DFT results

compound; case; theory; remark; result
hydroxylated m-HfO2(-111) (2.3 terminal OH nm⁻², 2.3 bridging OH nm⁻²); reaction O-H* + Hf(MeCp)2Me(OMe) → O-Hf(MeCp)Me(OMe)* + MeCpH (first ligand exchange), 1.31 nm² supercell; transition-state theory on HSE06-D3(BJ)//r2SCAN+rVV10; "r2SCAN+rVV10 missed its lab check on barriers; a higher saddle may lie on the way; crowded by its periodic images"; "base-10 logarithm of the rate constant (s⁻¹) at 100 °C, with the adsorbed state as the initial state -3.9; base-10 logarithm of the rate constant (s⁻¹) at 200 °C, with the adsorbed state as the initial state -0.4; base-10 logarithm of the rate constant (s⁻¹) at 300 °C, with the adsorbed state as the initial state 1.9; base-10 logarithm of the rate constant (s⁻¹) at 400 °C, with the adsorbed state as the initial state 3.5"
the reaction CHNH* → CNH* + H* on Mo(111); -; harmonic transition-state theory on optB88-vdW//rev-vdW-DF2; the same calculation in rev-vdW-DF2 missed its lab check on barriers; "base-10 logarithm of the forward reaction rate constant in s⁻¹ at 200 °C 10.2; base-10 logarithm of the forward reaction rate constant in s⁻¹ at 300 °C 10.7; base-10 logarithm of the forward reaction rate constant in s⁻¹ at 400 °C 11.1; log10 k_b (s⁻¹ per site, unit coverages) at 300 °C 6.1"
gas-phase reaction SiI3N(C(CH3)(NCH3))(CH3) → CH3NC(CH3)NCH2 + SiHI3; -; transition-state theory on ωB97M(2)//PBE0-D3(BJ) with Lindemann falloff; the same calculation in ωB97M-V missed its lab check on main-group rates; log10 of the rate constant in s⁻¹ at 300 °C in 100 Pa of N2 -9.7
polar Pca2₁ phase of HfO2 with 3.12 cat.% C; stress-free, one Hf31CO64 SQS, monodomain, 1 = long axis, 3 = polarization direction with fluorite as the nonpolar reference; DFT-PBEsol; not checked against measurements; "e33 piezoelectric coefficient -1.02 C/m²; e31 piezoelectric coefficient -1.40 C/m²; e32 piezoelectric coefficient -1.25 C/m²; e15 piezoelectric coefficient -0.22 C/m²; e24 piezoelectric coefficient 0.56 C/m²"